## C20H8F6O6 (P-1)
r2SCAN+rVV10 results
electron effective mass along an axis tilted 3 degrees from [110]: 3.4 m_0
electron effective mass along an axis tilted 17 degrees from [1−10]: 33 m_0

## C6H38B2MgN18 (R-3)
r2SCAN+rVV10 results
mn* parallel to the (001) plane: 2.9 m_0
electron effective mass along c: 0.78 m_0

## Al2H6K2O7 (Aea2)
r2SCAN results
conduction-band effective mass along b: 0.48 m_0
electron effective mass along the a axis: 0.48 m_0
electron effective mass along c: 0.49 m_0

## Ta2Ru3Si2 (R3m)
r2SCAN results
mn* parallel to the (001) plane: 0.34 m_0
electron effective mass along c: 0.27 m_0

## BeCl2H12N4 (Pna21)
r2SCAN+rVV10 results
electron effective mass along c: 0.45 m_0
conduction-band effective mass along b: 0.47 m_0
electron effective mass along the a axis: 0.47 m_0

## C6H8AgBrN2 (P21/c)
r2SCAN+rVV10 results
electron effective mass along an axis tilted 5 degrees from [10−1]: 3.7 m_0
conduction-band effective mass along b: 4.0 m_0
me* (23° from a*): 9.9 m_0

## C3Eu4I3LiN6 (P63/mmc)
r2SCAN results
mn* parallel to the (001) plane: 1.9 m_0
electron effective mass along c: 1.7 m_0

## FeO8P2Zn2 (P-1)
r2SCAN+U results
electron effective mass along an axis tilted 9 degrees from [1−10]: 0.42 m_0
electron effective mass along an axis tilted 8 degrees from [110]: 0.43 m_0
electron effective mass me* at 2° from c: 0.47 m_0

## Br6KPbSb (P-31c)
r2SCAN+rVV10 results
mn* parallel to the (001) plane: 0.58 m_0
electron effective mass along c: 1.7 m_0

## Be2SeS (P-4m2)
r2SCAN results
mn* parallel to the (001) plane: 0.43 m_0
electron effective mass along c: 0.25 m_0

## CaCO3 (calcium carbonate) (Ama2)
r2SCAN results
electron effective mass along the a axis: 1.3 m_0
conduction-band effective mass along b: 1.9 m_0
electron effective mass along c: 5.1 m_0

## CsCuS4 (P-1)
r2SCAN+rVV10 results
effective mass of electrons at an angle of 7° to the crystallographic a axis: 0.41 m_0
electron m* at 6° relative to the a–b plane normal: 1.7 m_0
electron effective mass along an axis tilted 17 degrees from [110]: 2.6 m_0

## RbTlAl2Br8 (R-3)
r2SCAN+rVV10 results
mn* parallel to the (001) plane: 0.45 m_0
electron effective mass along c: 0.72 m_0

## CrCuHfSe4 (Imma)
r2SCAN results
conduction-band effective mass along b: 0.20 m_0
electron effective mass along the a axis: 0.33 m_0
electron effective mass along c: 0.48 m_0

## Y5As2O10Br (C2/m)
r2SCAN results
electron m* at 4° relative to the a–b plane normal: 0.94 m_0
conduction-band effective mass along b: 1.2 m_0
effective mass of electrons at an angle of 4° to the crystallographic a axis: 5.5 m_0

## Ag2S4SiZn (Pc)
r2SCAN results
effective mass of electrons at an angle of 8° to the crystallographic a axis: 0.21 m_0
electron m* at 8° relative to the a–b plane normal: 0.24 m_0
conduction-band effective mass along b: 0.26 m_0

## YInI6 (C2)
r2SCAN+rVV10 results
me* (7° from a*): 1.0 m_0
conduction-band effective mass along b: 1.7 m_0
electron effective mass me* at 7° from c: 2.4 m_0

## LiLuP2S6 (C2/c)
r2SCAN+rVV10 results
conduction-band effective mass along b: 0.77 m_0
electron effective mass along the a axis: 0.95 m_0
electron effective mass perpendicular to the ab plane: 5.1 m_0

## AgKLa2S4 (Cmcm)
r2SCAN+rVV10 results
electron effective mass along the a axis: 0.48 m_0
conduction-band effective mass along b: 1.1 m_0
electron effective mass along c: 6.5 m_0

## C26H28CoN6O8 (P-1)
r2SCAN+rVV10 results
electron effective mass along an axis tilted 5 degrees from [1−1−1]: 8.8 m_0
electron effective mass along an axis tilted 32 degrees from [01−1]: 13 m_0
effective mass of electrons at an angle of 18° to the crystallographic a axis: 30 m_0

## Fe2(SeO3)3 (ferric selenite) (P63/m)
r2SCAN+U results
mn* parallel to the (001) plane: 29 m_0
electron effective mass along c: 45 m_0

## Ag2GeO4Sr (I222)
r2SCAN results
electron effective mass along the a axis: 0.27 m_0
conduction-band effective mass along b: 0.36 m_0
electron effective mass along c: 0.41 m_0

## AgS3SrY (P21/m)
r2SCAN results
conduction-band effective mass along b: 0.35 m_0
effective mass of electrons at an angle of 4° to the crystallographic a axis: 0.39 m_0
electron m* at 4° relative to the a–b plane normal: 2.2 m_0

## Pd2US4 (I41/a)
r2SCAN results
mn* parallel to the (001) plane: 10 m_0
electron effective mass along c: 15 m_0

## C13H13Br3O3 (P-1)
r2SCAN+rVV10 results
effective mass of electrons at an angle of 3° to the crystallographic b axis: 3.1 m_0
electron m* at 17° relative to the a–b plane normal: 33 m_0

## Cl8LiNa2Np (P2/m)
r2SCAN+rVV10 results
effective mass of electrons at an angle of 17° to the crystallographic a axis: 13 m_0
conduction-band effective mass along b: 20 m_0
electron m* at 17° relative to the a–b plane normal: 38 m_0

## F6PdTi (R-3)
r2SCAN results
mn* parallel to the (001) plane: 13 m_0
electron effective mass along c: 14 m_0

## KPaSe2S (P4/mmm)
r2SCAN+rVV10 results
mn* parallel to the (001) plane: 5.8 m_0
electron effective mass along c: 3.4 m_0

## anti-K2NiF4-type Ba4Bi2O
r2SCAN+rVV10 results
mn* parallel to the (001) plane: 0.17 m_0
electron effective mass along c: 0.85 m_0

## Fr3Sr2F7 (I4/mmm)
r2SCAN results
mn* parallel to the (001) plane: 0.41 m_0
electron effective mass along c: 0.53 m_0

## BaCe2N4Zn (Cmcm)
r2SCAN results
electron effective mass along the a axis: 3.0 m_0
electron effective mass along c: 20 m_0
conduction-band effective mass along b: 32 m_0

## CoLi2O4Sr (I-42m)
r2SCAN+U results
mn* parallel to the (001) plane: 3.1 m_0
electron effective mass along c: 4.8 m_0